Simulation summary

Crystal; Case; Functional; Remark; Log10 of the forward rate constant in s⁻¹ (200 °C); Log10 of the forward rate constant in s⁻¹ (300 °C); Log10 of the forward rate constant in s⁻¹ (400 °C); Log10 of the backward rate constant in s⁻¹ (300 °C, per site at unit coverages)
the reaction RuCl* → Ru* + Cl* on Ru(0001) precovered with 11.8 O per nm²; 1.02 nm² cell; harmonic transition-state theory on rev-vdW-DF2; "this method missed its lab check on clean surfaces' barriers; the layer rearranges into a higher form than its reference, and a lower one may exist; no saddle, and the path may rise further"; 6.7; 7.8; 8.5; 13.1